{"compound": "EuAuIn2", "space_group": "Cmcm", "system": "(010) surface, ending in Eu over 2 In", "method": "DFT (r2SCAN)", "surface energy [J/m2]": 0.71}